Tl₂Ga₂S₃Se in Cm, no. 8
functional: HSE12s
computed band gap E_g: 2.11 eV

ordered Cd₀.₅Hg₀.₅Te in R3m, no. 160
functional: hybrid DFT (HSE06)
computed band gap E_g: 0.52 eV